| Crystal | System | Functional | Remark | Result |
|---|---|---|---|---|
| amorphous SiO₂ film surface with an areal OH density of 4.1/nm² | inhibitor layer of pinacolborane (bound by HBpin + H* → BC6H12O2* + H2), lateral cell area: 1.45 nm² | HSE06-D3(BJ)//r2SCAN+rVV10 | r2SCAN+rVV10 missed its lab check on layers' densities and losses; one patch of a glass that a learned potential made; sensitive to the site; the slab has a lower form; this layer may not form | maximum coverage before sites run out or added molecules gain over 1.0 eV less than the first 2.8 molecules per nm² |
| amorphous HfO₂ film surface with an areal OH density of 6.7/nm² | inhibitor layer of (dimethylamino)trimethylsilane (bound by SiMe3(NMe2) + H* → SiC3H9* + C2H7N), lateral cell area: 1.19 nm² | HSE06-D3(BJ)//r2SCAN+rVV10 | r2SCAN+rVV10 missed its lab check on layers' densities and losses; one patch of a glass that a learned potential made; sensitive to the site | maximum coverage before sites run out or added molecules gain over 0.5 eV less than the first 2.5 molecules per nm² |